Calculated properties

formula  case  method  remark  ¹⁷O quadrupolar coupling constant C_Q [MHz]  EFG asymmetry parameter η
InGaZnO4 in a low-density amorphous state at 5.24 g/cm³  O atom (neighbours Ga at 1.84 Å (which has 4 O), Zn at 1.91 Å (4 O), Zn at 1.97 Å (5 O), In at 2.63 Å (4 O); H at 2.05 Å; 2.05 Å from the defect) at an O vacancy holding one H (charge -1; as H on metal; the missing O was bonded to 1 In, 2 Ga and 1 Zn; nearest metals Zn at 1.6 Å, In at 2.0 Å, Ga at 2.3 Å, In at 3.2 Å and Ga at 3.4 Å)  LAK on r2SCAN geometries  such values missed their lab check; a learned potential made the glass; it may ionize in a larger cell; metals trap two of the electrons, and in HSE06 such forms are almost never as stable as charge +1; the sign means little, as η is near 1  2.84  0.95